First-principles data

PBEsol at r2SCAN's lattice gives O on As's site next to O on As's site in zinc-blende AlAs (F-43m) (charge +2, C2v symmetry) (remark: further local modes may be missing) an average O–Al bond length (3 bonds) for the second of the defect's two O atoms (64-site supercell, single k-point) of 1.921 Å and a ⟨d(O–Al)⟩ over 3 Al neighbors of one of the two O in the defect (64-site cell, single k-point) of 1.921 Å.